{"compound": "4H-SiC", "system": "complex formed by substitutional germanium on the silicon site and substitutional vanadium on the silicon site, 4H polytype, charge 0, spin 1/2, on the hexagonal site of Si and the quasi-cubic site of Si, about Cs symmetry, nucleus: C with 3 Si at 1.86 to 1.89 Å and 1 V at 1.95 Å, 1.95 Å from the atom with the most spin", "method": "HSE06", "¹³C isotropic hyperfine parameter a_iso [MHz]": -18.6, "b(¹³C) (where A∥ = a + 2b) [MHz]": -0.86, "N↑ − N↓ in the atom's Voronoi cell [electrons]": -0.022, "integrated s spin density inside the atomic PAW sphere [electrons]": -0.003, "p contribution to the site's PAW-sphere spin magnetisation [electrons]": -0.021}